Computed values

According to GGA-PBEsol, Sc2AgAuAl2 in P3 has a volume per atom of 18.1 Å³ per atom.
According to r2SCAN meta-GGA, Na<sub>2</sub>SnI<sub>4</sub> in Cmmm has a volume per atom of 38.6 Å³ per atom.